the reaction Cu(P(CH3)3)(acac)* → Cu(acac)* + P(CH3)3* on Al-terminated θ-CuAl2(001) precovered with 5.5 C2H5 per nm², 1.83 nm² cell, acac: acetylacetonate / rev-vdW-DF2 (remark: the surface itself rearranges; the layer rearranges into a higher form than its reference, and a lower one may exist; a lower path, on which other bonds change too, may exist) / d(Cu–P) at the transition state for the bond being cleaved 3.08 Å / transition-state imaginary-mode wavenumber with immobile slab atoms, sign dropped 50 1/cm / net Bader charge on the adsorbate in the activated complex -2.81 e / ZPE difference between transition state and initial state 0.03 eV